DFT results

Within strained cells' stresses (r²SCAN), Zn4SbTe2I (space group I-42m) (temperature: 900, bands: hse06, carriers: electrons, doping: 19) is found to have a P-wave modulus (AMSET input) of 67 GPa. Ge13Te10S3 (space group R3) (temperature: 300, bands: hse06, carriers: holes, doping: 19) was studied in strained cells' stresses (r²SCAN+rVV10), where its P-wave modulus (AMSET input) equals 70 GPa. chalcopyrite AgInTe2 (temperature: 600, bands: hse06, carriers: electrons, doping: 19) was studied in strained cells' stresses (r²SCAN+rVV10), where its P-wave modulus (AMSET input) equals 63 GPa. Bi2GaAsTe6 (space group R-3) was studied in strained cells' stresses (r²SCAN+rVV10), where its P-wave modulus (AMSET input) equals 42 GPa. CdSeS (space group P2_13) (temperature: 600, bands: hse06, carriers: holes, doping: 19) was studied in strained cells' stresses (r²SCAN+rVV10), where its P-wave modulus (AMSET input) equals 98 GPa. Within strained cells' stresses (r²SCAN+rVV10), GaSe3 (space group P-1) (temperature: 900, bands: hse06, carriers: holes, doping: 19) is found to have a P-wave modulus (AMSET input) of 27 GPa. Within strained cells' stresses (r²SCAN+rVV10), Si2Te3 (space group Cm) (temperature: 600, bands: hse06, carriers: electrons, doping: 19) is found to have a P-wave modulus (AMSET input) of 21 GPa. Within strained cells' stresses (r²SCAN), CdInGaSnO6 (space group R3) (temperature: 300, bands: hse06, carriers: electrons, doping: 19) is found to have a P-wave modulus (AMSET input) of 278 GPa. Ba4Bi2Te (space group I-42d) (temperature: 900, bands: hse06, carriers: electrons, doping: 19) was studied in strained cells' stresses (r²SCAN+rVV10), where its P-wave modulus (AMSET input) equals 53 GPa. Within strained cells' stresses (r²SCAN+rVV10), K2Na2Sn2Sb2IBr (space group R3m) (temperature: 600, bands: hse06, carriers: electrons, doping: 19) is found to have a P-wave modulus (AMSET input) of 41 GPa. MgZnAsBr (space group P-3m1) (temperature: 900, bands: hse06, carriers: electrons, doping: 19) was studied in strained cells' stresses (r²SCAN), where its P-wave modulus (AMSET input) equals 43 GPa. LiTiPtIn (space group F-43m) (temperature: 600, carriers: holes, doping: 19) was studied in r2SCAN, where its P-wave modulus (AMSET input) equals 219 GPa. Within strained cells' stresses (r²SCAN), HgCd3Sb3As2P3 (space group P2_1) is found to have a P-wave modulus (AMSET input) of 77 GPa. Ca3Cu2Zn2P4 (space group P-3m1) (temperature: 300, bands: hse06, carriers: electrons, doping: 19) was studied in strained cells' stresses (r²SCAN), where its P-wave modulus (AMSET input) equals 150 GPa. Within strained cells' stresses (r²SCAN+rVV10), InAlSb2 (space group I-42d) (temperature: 300, bands: hse06, carriers: holes, doping: 19) is found to have a P-wave modulus (AMSET input) of 88 GPa. Hg3ZnS4 (space group I-42m) (temperature: 600, bands: hse06, carriers: electrons, doping: 19) was studied in strained cells' stresses (r²SCAN), where its P-wave modulus (AMSET input) equals 88 GPa.